Computed values

DFT (r2SCAN) predicts that Al substituting for Si at the (131) twin boundary in C54 TiSi2 (one solute atom per 0.73 nm², with a the shortest axis and c the longest) (remark: not checked against measurements) has a Rice-Wang change in the work of separation per solute atom (negative if embrittling) (solute at its most stable site on either fracture surface) of -0.19 eV, a change in the work of separation per area (solute at its most stable site on either fracture surface) of -0.04 J/m² and a free-surface segregation energy from a substitutional site in bulk TiSi2 (negative if bound) (solute at its most stable site on either fracture surface) of -0.40 eV.

RPBE predicts that Co segregated at the Σ3 (111)[1-10] symmetric tilt grain boundary in fcc Cu (areal solute density 1/0.66 nm⁻²) (remark: only its sign in r2SCAN was checked against measurements) has a Rice-Wang change in the work of separation per solute atom (negative if embrittling) (solute at its most stable site on either fracture surface) of 0.02 eV.

DFT-PBEsol gives N at the coincidence interface of Mo(110) with N-terminated TiN(111) (1 solute per 0.98 nm², 14:13 surface unit cell match, twist angle 0.8°, TiN strain 0.2% and -2.7%) (remark: the same calculation in r2SCAN missed its lab check; an idealized interface, with no sites tried inside the TiN; the fracture surfaces are metastable) a Rice-Wang change in the work of separation per solute atom (negative if embrittling) (solute on the Mo fracture surface) of -0.98 eV.

DFT-PBEsol gives P→Ni substitution (P in place of Ni) at the Σ3 (112)[1-10] symmetric tilt GB in CsCl-structure NiAl (areal solute density 1/0.80 nm⁻²) (remark: not checked against measurements) a Rice-Wang change in the work of separation per solute atom (negative if embrittling) (solute at its most stable site on either fracture surface) of -2.32 eV.

DFT-PBEsol gives boron at the (20-21)[1-210] symmetric tilt grain boundary in hcp ruthenium (areal solute density 1/0.72 nm⁻²) (remark: only its sign in r2SCAN was checked against measurements) a Rice-Wang change in the work of separation per solute atom (negative if embrittling) (solute at its most stable site on either fracture surface) of -0.52 eV.

DFT (r2SCAN) gives Al substituting for Si at the (103)[010] symmetric tilt grain boundary in C11b WSi2 (one solute atom per 1.00 nm²) (remark: not checked against measurements) a Rice-Wang change in the work of separation per solute atom (negative if embrittling) (solute at its most stable site on either fracture surface) of 0.46 eV, a change in the work of separation per area (solute at its most stable site on either fracture surface) of 0.07 J/m² and a free-surface segregation energy from a substitutional site in bulk WSi2 (negative if bound) (solute at its most stable site on either fracture surface) of 0.03 eV.

RPBE predicts that H at the Rh(111)/N-terminated wurtzite AlN(000-1) coincidence interface (1 solute per 0.75 nm², 4:3 surface unit cell match, twist angle 30°, AlN strain -0.1% and -0.1%) (remark: the same calculation in r2SCAN missed its lab check; an idealized interface, with no sites tried inside the AlN; includes a transfer of charge that parted faces wouldn't have) has a Rice-Wang change in the work of separation per solute atom (negative if embrittling) (solute on the AlN fracture surface) of -2.58 eV.

RPBE gives Cu in place of Si at the Σ = 5 (310) symmetric tilt grain boundary (tilt axis [001]) in fluorite CoSi$_2$ (areal solute density 1/0.89 nm⁻²) (remark: not checked against measurements; the host has moments that may be an artifact; the fracture surfaces are metastable) a Rice-Wang change in the work of separation per solute atom (negative if embrittling) (solute at its most stable site on either fracture surface) of -0.37 eV.

RPBE predicts that Ge-segregated Cu(111)/Ru(0001) coincidence interface (0.72 nm² of interface per solute atom, supercell with 13:12 surface cells, rotation angle 16.1°, in-plane strains in Ru of -2.7% and -2.7%) (remark: the same calculation in r2SCAN missed its lab check; an idealized interface, with no sites tried inside the Ru; the conductor would break within itself first) has a Rice-Wang change in the work of separation per solute atom (negative if embrittling) (solute on the Cu fracture surface) of -0.19 eV.

RPBE predicts that C at the coincidence interface of Cu(111) with C-terminated 3C-SiC(-1-1-1) (1 solute per 0.72 nm², 13:9 surface unit cell match, twist angle 13.9°, SiC strain -1.4% and -1.4%) (remark: the same calculation in r2SCAN missed its lab check; an idealized interface, with no sites tried inside the SiC) has a Rice-Wang change in the work of separation per solute atom (negative if embrittling) (solute on the Cu fracture surface) of -0.05 eV.

RPBE predicts that the S atom at the Σ3 twist boundary on the (110) plane of bcc Mo (areal solute density 1/0.84 nm⁻²) (remark: only its sign in r2SCAN was checked against measurements) has a Rice-Wang change in the work of separation per solute atom (negative if embrittling) (solute left where the cleavage finds it) of -2.51 eV.

DFT (r2SCAN) gives Tl segregated at the Σ7 (321)[-111] symmetric tilt grain boundary in fcc Au (areal solute density 1/0.95 nm⁻²) (remark: only its sign was checked against measurements) a Rice-Wang change in the work of separation per solute atom (negative if embrittling) (solute at its most stable site on either fracture surface) of -0.99 eV and a change in the work of separation per area (solute at its most stable site on either fracture surface) of -0.17 J/m².

DFT (r2SCAN) predicts that silicon on Al sites in the RuAl(110) / Ti-terminated TiN(111) coincidence interface (1 solute per 1.64 nm², 13:21 surface unit cell match, twist angle 11.3°, TiN strain 1.7% and -1.2%) (remark: this method missed its lab check; an idealized interface, with no sites tried inside the TiN; the conductor would break within itself first) has a Rice-Wang change in the work of separation per solute atom (negative if embrittling) (solute on the RuAl fracture surface) of 0.16 eV and a change in the work of separation per area (solute on the RuAl fracture surface) of 0.02 J/m².

DFT (r2SCAN) predicts that C interstitial at the coincidence-site-lattice interface between tetragonal WSi$_2$(110) and N-terminated TiN(111) (1 solute per 0.71 nm², 4:9 surface unit cell match, twist angle 0.2°, TiN strain 1.2% and 0.4%) (remark: this method missed its lab check; an idealized interface, with no sites tried inside the TiN) has a Rice-Wang change in the work of separation per solute atom (negative if embrittling) (solute on the WSi2 fracture surface) of -0.37 eV and a change in the work of separation per area (solute on the WSi2 fracture surface) of -0.08 J/m².

DFT (r2SCAN) predicts that Cl occupying Mo sites at the coincidence-lattice interface of tetragonal MoSi$_2$(110) against Ta-terminated TaN(0001) (WC structure) (1 solute per 0.71 nm², 4:9 surface unit cell match, twist angle 0.1°, TaN strain 2.8% and 2.5%) (remark: this method missed its lab check; an idealized interface, with no sites tried inside the TaN; the host has moments that may be an artifact; the conductor would break within itself first) has a Rice-Wang change in the work of separation per solute atom (negative if embrittling) (solute on the MoSi2 fracture surface) of -3.55 eV and a change in the work of separation per area (solute on the MoSi2 fracture surface) of -0.80 J/m².

RPBE predicts that tungsten substituted for molybdenum at the (112)[1-10] symmetrical tilt grain boundary in C11b-structured MoSi$_2$ (areal solute density 1/0.82 nm⁻²) (remark: not checked against measurements) has a Rice-Wang change in the work of separation per solute atom (negative if embrittling) (solute at its most stable site on either fracture surface) of 0.04 eV.

RPBE predicts that Cl substituting for Si at the coincidence interface of B20 CoSi(001) with Ti(0001) (1.15 nm² of interface per solute atom, supercell with 6:15 surface cells, rotation angle 0°, in-plane strains in Ti of 3.4% and -0.5%) (remark: the same calculation in r2SCAN missed its lab check; an idealized interface, with no sites tried inside the Ti; the partner has distorted; a lower structure may exist; a lower, rearranged form isn't counted; the interface was relaxed in a higher electronic state; the conductor would break within itself first) has a Rice-Wang change in the work of separation per solute atom (negative if embrittling) (solute on the Ti fracture surface) of -2.54 eV.

DFT-PBEsol gives interfacial Mn in the Rh(111)/Ta-TaN(0001) coincidence interface (Ta-terminated TaN, WC structure type) (1 solute per 1.00 nm², 16:13 surface unit cell match, twist angle 13.9°, TaN strain 1.5% and 1.5%) (remark: the same calculation in r2SCAN missed its lab check; an idealized interface, with no sites tried inside the TaN; the conductor would break within itself first) a Rice-Wang change in the work of separation per solute atom (negative if embrittling) (solute on the Rh fracture surface) of -0.05 eV.

DFT-PBEsol predicts that N at the Cu(111)/N-terminated TiN(111) coincidence interface (1 solute per 0.66 nm², 4:3 surface unit cell match, twist angle 30°, TiN strain -2.4% and -2.4%) (remark: the same calculation in r2SCAN missed its lab check; an idealized interface, with no sites tried inside the TiN) has a Rice-Wang change in the work of separation per solute atom (negative if embrittling) (solute on the TiN fracture surface) of -1.79 eV.

DFT (r2SCAN) predicts that interstitial F at the coincidence interface of B20 CoSi(001) with Ti-terminated TiN(111) (one solute atom per 1.15 nm², matched at 6:15 surface cells, rotated by 0°, TiN strained by 1.5% and -2.4%) (remark: this method missed its lab check; an idealized interface, with no sites tried inside the TiN; may not be fully relaxed; the host has moments that may be an artifact; the interface was relaxed in a higher electronic state; the conductor would break within itself first) has a Rice-Wang change in the work of separation per solute atom (negative if embrittling) (solute on the CoSi fracture surface) of -1.60 eV and a change in the work of separation per area (solute on the CoSi fracture surface) of -0.22 J/m².

DFT (r2SCAN) gives Ta at the coincidence interface of Cu(111) with Ta-terminated WC-type TaN(0001) (1 solute per 0.66 nm², 4:3 surface unit cell match, twist angle 30°, TaN strain -0.6% and -0.6%) (remark: this method missed its lab check; an idealized interface, with no sites tried inside the TaN; the host has moments that may be an artifact; the conductor would break within itself first) a Rice-Wang change in the work of separation per solute atom (negative if embrittling) (solute on the Cu fracture surface) of 0.62 eV and a change in the work of separation per area (solute on the Cu fracture surface) of 0.15 J/m².

DFT (r2SCAN) gives Cl substituting for Al at the coincidence interface of Al3Sc(111) with Si-terminated 3C-SiC(111) (1 solute per 1.16 nm², 4:13 surface unit cell match, twist angle 13.9°, SiC strain 4.1% and 4.1%) (remark: this method missed its lab check; an idealized interface, with no sites tried inside the SiC; the conductor would break within itself first) a Rice-Wang change in the work of separation per solute atom (negative if embrittling) (solute on the Al3Sc fracture surface) of -1.63 eV and a change in the work of separation per area (solute on the Al3Sc fracture surface) of -0.23 J/m².

DFT-PBEsol gives Co at the Σ5 symmetric tilt grain boundary with [001] tilt axis and (310) GB plane in bcc Nb (areal solute density 1/0.86 nm⁻²) (remark: only its sign in r2SCAN was checked against measurements; the two sides sheared, so it depends on the coverage) a Rice-Wang change in the work of separation per solute atom (negative if embrittling) (solute at its most stable site on either fracture surface) of 0.78 eV.

RPBE predicts that hydrogen at the [1-10] tilt Σ11 (113) symmetric coincidence-site-lattice grain boundary in FCC Rh (areal solute density 1/0.84 nm⁻²) (remark: only its sign in r2SCAN was checked against measurements) has a Rice-Wang change in the work of separation per solute atom (negative if embrittling) (solute at its most stable site on either fracture surface) of -0.64 eV.